Simulation summary

TiZr$_{2}$B$_{6}$ (P6/mmm) (spin-orbit: if heavy) was studied in r2SCAN, where its resistivity at 300 K of a square wire 8 nm wide in r2SCAN, with any correction for spin-orbit coupling equals 29.4 μΩ cm.
Ga$_{2}$Nb$_{3}$ (P4/mbm) (spin-orbit: if heavy) was studied in r2SCAN, where its resistivity at 300 K of a square wire 8 nm wide in r2SCAN, with any correction for spin-orbit coupling equals 24.0 μΩ cm.